Calculated properties

Compound; Symmetry; System; Method; Result
Pb₂CoVO₆; Fm-3m, no. 225; at the lattice parameters of Pb₂CoNbO₆; WC; "D(E) averaged from about 0.2 eV below to about 0.2 eV above EF 0.511 states/eV per atom; spin polarization near the Fermi level -46.07 %; max. atomic spin moment ms 2.614 μB"
In₃Cu₂Co₂Sb₃; P3m1, no. 156; -; WC; D(E) averaged from about 0.2 eV below to about 0.2 eV above EF 0.504 states/eV per atom